DFT results

AgAsO2 [C2]
functional: DFT (r2SCAN)
elastic shear modulus: 17 GPa
Young's modulus of elasticity: 45 GPa